First-principles data

We ran optB86b-vdW on ordered Sn₀.₇₅Si₀.₂₅O₂ (P2/m, no. 10) and found that its harmonic average of the effective mass of holes over crystal directions is 1.590 m_e.
We ran PBEsol on In₄Cu₇Ni (P3̄m1, no. 164) and found that its density of states N(E) averaged over approximately EF ± 0.4 eV is 0.262 states/eV per atom.